| Compound | Space group | Method | Calculated band gap [eV] |
|---|---|---|---|
| MgAuGa | Pnma | r2SCAN meta-GGA | 0.0 |
| CoNiSn3 | Pnnm | r2SCAN meta-GGA | 0.0 |